1. LISe (LiInSe2) [P4/mmm]: DFT (r2SCAN) density of states within about 0.2 eV of the Fermi level 0.398 states/eV per atom, mean Fermi velocity 2.872 10⁵ m/s, energy relative to the Pna21 structure 190.4 meV/atom
2. NbCo6Ge6 [P6/mmm]: DFT (LDA) (remark: doubtful: it includes the strain energy of another functional's geometry) formation energy -0.33 eV per atom